Computed values

Task: estimate the PET-OMat-S (machine-learned potential) result for the point defect Zn(Ni) in cubic AlNi₂Sc in Fm-3m (1 in 16).
Answer: energy of substitution 0.55 eV

Q: What does r2SCAN+rVV10 give for the point defect Ag(Cu) in tetragonal CuHfP₂ in P4/nmm (1 in 8)?
A: The energy of substitution is 1.03 eV.

Task: estimate the r2SCAN+rVV10 result for Co substituting for Pt in Nb2PtSi2 in P4/mbm (1 in 6).
Answer: energy of substitution 0.86 eV

Q: What does r2SCAN+rVV10 give for the point defect Ba(Ca) in monoclinic AuCaNSr in P2₁/m (1 in 8)?
A: The energy of substitution is 1.13 eV.

Q: What does HSE06 give for the point defect Sn(As) (9-fold site) in hexagonal As₄Rh₆Sr in P-6m2 (1 in 12)?
A: The energy of substitution is 0.52 eV.

Q: What does optB88-vdW give for Si substituting for Sb (site 2 of 3) in In5As2Sb3 in Cm (1 in 9) (remark: doubtful: it includes the strain energy of another functional's geometry)?
A: The energy of substitution is 1.08 eV.

Q: What does HSE06 give for the point defect Au(Mg) in tetragonal MgP₄Si₂Zn in I-4 (1 in 5) (remark: doubtful: it includes the strain energy of another functional's geometry)?
A: The energy of substitution is 2.01 eV.

Task: estimate the r2SCAN+rVV10 result for the point defect Ni(Pt) (site 2 of 4) in tetragonal Pt₉SnZr₂ in P4/mmm (1 in 18) (remark: doubtful: it includes the strain energy of another functional's geometry).
Answer: energy of substitution 0.80 eV

Q: What does SevenNet-l3i5 (machine-learned potential) give for Sc substituting for Mg (4-fold site) in Mg3BN3 in P4/mmm (1 in 24)?
A: The energy of substitution is -2.24 eV.

Task: estimate the AM05 result for the point defect P(O) (next to 1 W) in h-O₃W in P6₃/mcm (1 in 18) (remark: doubtful: it includes the strain energy of another functional's geometry).
Answer: energy of substitution 5.74 eV

Q: What does PET-OMat-S (machine-learned potential) give for Pt substituting for Au (next to 11 Au and 1 Ti) in TiAu8 in I4/mmm (1 in 24)?
A: The energy of substitution is -0.25 eV.

Q: What does HSE06 give for P substituting for Te (next to 1 Cd, 1 Pb and 4 Sn) in Pb2CdSnTe4 in P4mm (1 in 16)?
A: The energy of substitution is 1.47 eV.

Task: estimate the AM05 result for the point defect Sr(Ba) (site 2 of 2) in 9R-BaO₃Ru in R-3m (1 in 6) (remark: doubtful: it includes the strain energy of another functional's geometry).
Answer: energy of substitution 0.30 eV

Q: What does HSE06 give for the point defect Bi(In) in CsCl-type InRh (1 in 16) (remark: doubtful: it includes the strain energy of another functional's geometry)?
A: The energy of substitution is 2.18 eV.

Q: What does PBEsol give for the point defect O(N) in trigonal Mo₃N₆TiZr₂ in P312 (1 in 18)?
A: The energy of substitution is -1.65 eV.

Task: estimate the LDA result for the point defect Ge(O) (4-fold site) in perovskite GaO₃Y (1 in 24) (remark: doubtful: it includes the strain energy of another functional's geometry).
Answer: energy of substitution 10.32 eV